Within r²SCAN, MgZnO<sub>2</sub> (Pmc2₁) with Mo replacing 3.12% of the Mg atoms, a dopant density of 6.6×10²⁰ cm⁻³ (ordered alloy, periodic array of neutral dopants, at the undoped r2SCAN lattice, site symmetry 1, no spin-orbit coupling) (remark: not checked against measurements; another form is close in energy, and other methods may prefer it) is found to have a mean energy of the lowest Mo d resonance in the majority spin channel of the conduction band relative to the VBM of 2.65 eV, a bottom of the lowest majority-spin Mo d level in the conduction band, above the valence band edge of 2.51 eV, a maximum energy of the lowest majority-spin Mo d-like conduction-band resonance above E<sub>VBM</sub> of 2.80 eV, an occupation of the lowest majority-spin Mo d state in the CB of 100 % and a Mo contribution to the lowest Mo d level in the conduction band, majority-spin channel of 67 %.